First-principles data

Compound & Symmetry & Case & Method & Remark & Result \\
\hline
In7AlSb8 & F-43m & - & LDA & - & average volume per atom 33.0 A^3/atom \\
K2GaF5 (potassium gallium fluoride) & P4/mmm & - & HSE06 & - & electron band mass 0.58 mₑ \\
Al2AsGa2N3 & P3m1 & (0001) in-plane biaxial strain of +1% & r2SCAN & - & average volume per atom 13.4 A^3/atom \\
AgCaGeSi2 & I4mm & - & optB88-vdW & - & density of states N(E) averaged over approximately EF ± 0.2 eV 0.241 states/eV per atom \\
Rh-Pt-Cu compound Rh2PtCu3 & Amm2 & [100]–[010] shear strain: +2.25% & r2SCAN & - & density of states N(E) averaged over approximately EF ± 0.2 eV 1.083 states/eV per atom; ΔE vs. the undeformed cell 2.037 meV atom⁻¹; σ_shear 2.243 GPa \\
Rh-Co-Al compound RhCo3Al4 & P4/mmm & - & HSE06 & - & wavenumber of the lowest-lying optical phonon at the Brillouin zone centre (negative if imaginary) 121.2 cm^-1 \\
ordered Ta0.5Nb0.5CoGe & P-4m2 & - & r2SCAN & - & average volume per atom 15.2 A^3/atom \\
Lu3O4ScSe3 & Amm2 & - & HSE06 & doubtful: the k-mesh, or the interpolation on it, may be too coarse & computed band-gap energy 0.93 eV \\